DFT results

B₂F₁₂Hg₃ (space group R3̄, no. 148) by HSE06+D3 → net magnetization 0.0 Bohr magnetons per atom
Ce₄O₁₃Sr₄ (space group Pm, no. 6) by DFT (r2SCAN) → calculated density 5.66 g/cm^3, signed distance to the hull of all other phases (positive above) 43 meV/atom, cohesion energy 6.11 eV atom⁻¹
Li₃Cu(SO₄)₂·2H₂O (space group P1, no. 1) by DFT (r2SCAN) → calculated energy band gap 2.8 eV
white P (space group P1̄, no. 2) by hybrid DFT (HSE06) → calculated E_g (direct) 3.79 eV [experimental value: band gap = 1.9 eV (fibrous red phosphorus)]
Al₆N₂₄Nd₂₃Zr₅ (space group P3̄m1, no. 164) by DFT (r2SCAN) → E_f -1.4 eV atom⁻¹
La2AlRuO6 (space group P21/c), (21-1) surface by DFT (r2SCAN) → specific surface energy 1.3 J/m2
Br₄Mo₃S₇ (space group R3̄m, no. 166) by r²SCAN+D4 → calculated density 3.51 g/cm^3, signed distance to the hull of all other phases (positive above) 16 meV/atom
hexagonal La2O3 (space group P-3m1), (01-11) surface by r²SCAN+rVV10 → ionization potential (IP) 5.0 eV
Ni₂Pt₃Ti₄ (space group Cmmm, no. 65), neutral Ni vacancy defect (VNi), Ni-rich regime by DFT (r2SCAN) → formation energy 1.4 eV
CeGdN2 (space group R-3m) by DFT (r2SCAN) (remark: the magnetic order is undecided) → largest atom-resolved magnetic moment 6.93 μ_B, saturation magnetic polarisation J_s 1.17 T, spin polarization ratio at the Fermi energy (absolute value) 63 %, lowest energy among non-FM spin configurations, referenced to FM -2 meV per magnetic atom
AcGePb(131) (space group Cmcm, no. 63) by DFT (r2SCAN) → specific surface energy 0.6 J/m2
Lu4Co7Ga (space group P-3m1) by DFT (r2SCAN) → largest atom-resolved magnetic moment 1.69 μ_B, saturation magnetic polarisation J_s 0.60 T, spin polarization ratio at the Fermi energy (absolute value) 11 %, lowest energy among non-FM spin configurations, referenced to FM 5 meV per magnetic atom
HfVP (space group Pnma) by DFT (r2SCAN) → shear elastic modulus 122 GPa, tensile modulus 303 GPa
AlLa₃S₆SeZn (space group P2₁, no. 4) by r²SCAN+rVV10 → calculated density 4.62 g/cm^3, signed distance to the hull of all other phases (positive above) 9 meV/atom, cohesion energy 5.28 eV atom⁻¹
AlNaNi₂O₆ (space group Cmcm, no. 63) by r²SCAN+U+rVV10 → net magnetization 0.0 Bohr magnetons per atom
Cd₅Mg₇O₁₂ (space group P3̄m1, no. 164) by DFT (r2SCAN) → clamped-ion permittivity ε_∞ computed with the r2SCAN functional 4.16
Mg₁₃O₁₇Zn₄ (space group I4/m, no. 87) by hybrid DFT (HSE06) → calculated E_g (direct) 5.14 eV, calculated density 4.41 g/cm^3, signed distance to the hull of all other phases (positive above) 28 meV/atom
AlHO₇V₂ (space group Cmmm, no. 65) by DD-RSH-CAM → calculated DD-RSH-CAM minimum direct gap minus fundamental gap 0.00 eV
Ga₆Ni₁₇O₂₆(1̄11) (space group P1, no. 1) by r²SCAN+U → specific surface energy 1.5 J/m2
Sr2Th3Hf5N10 (space group C2/m) by DFT (r2SCAN) → calculated energy band gap 0.0 eV
Pr6Dy9H4O15F11 (space group Cm), Ca on Dy's site by r²SCAN, against HSE06's band edges (remark: 4f levels left out) → donor energy level below the bottom of the conduction band 2.68 eV, acceptor ionization energy 2.69 eV, depth of the defect's deepest level from the nearer band edge 2.68 eV
Ca8AlV3O16 (space group P-1) by r²SCAN+U → calculated energy band gap 0.5 eV
GaZr₃ (space group Pm3̄n, no. 223) by DFT (r2SCAN) → bulk modulus K 105 GPa
Cu₃Ir (space group Pnma, no. 62) by DFT (r2SCAN) → calculated density 12.87 g/cm^3, signed distance to the hull of all other phases (positive above) 32 meV/atom, cohesion energy 4.67 eV atom⁻¹, density of states at the Fermi level 0.41 per eV per atom